First-principles data

crystal & symmetry & case & method & remark & result \\
\hline
Y2Cr2CoAl & C2/m & - & PET-OMat-S (machine-learned potential) & - & formation energy -0.01 eV/atom \\
BaRuPF & P4/nmm & - & PET-MAD-S 1.6 (machine-learned potential) & - & volume 19.6 Å³/atom \\
SrZn2InGa & Imm2 & (010) surface, 8.7 Å film & BLYP & - & work function 2.81 eV \\
SnSi₃ & P3m1 & Si-site Sb (site 3 of 9), 1 in 27 & DFT (r2SCAN) & - & substitution energy 0.74 eV \\
AuAg₈In₃ & P3m1 & - & r2SCAN+D3(BJ) & doubtful & density of states within about 0.4 eV of the Fermi level 0.227 states/eV per atom \\
Ca₂Cu₈SbAs₃ & Amm2 & - & PET-OMat-S (machine-learned potential) & - & bulk modulus 85 GPa \\
PdAu₆In₂ & C2/m & - & PET-OMat-S (machine-learned potential) & - & formation energy -0.19 eV/atom \\
SbSeCl & - & Cl-site S in a sheet, 1 in 12 & DFT (PBEsol) & - & substitution energy 1.57 eV \\